DFT results

carbon (C2/m) (under uniaxial strain of +0.5% in the [100] direction) was studied in DFT (PBEsol), where its directionally averaged hole effective mass (harmonic mean) equals 0.531 m_e, its strain-induced change in total energy equals 0.503 meV/atom and its uniaxial stress σ (positive in tension) equals 5.642 GPa. When unstrained C (diamond, Fd-3m) is measured, the hole mass is 0.75 m_e (Hall effective mass).

Within vdW-DF2, ZnCd₄S₅ (R3m) is found to have a directionally averaged hole effective mass (harmonic mean) of 0.329 m_e.